rhombohedral K3Au3As2 (potassium gold arsenide) (space group #166)
functional: DFT (r2SCAN)
density: 6.43 g/cm³
cohesive energy: 2.90 eV/atom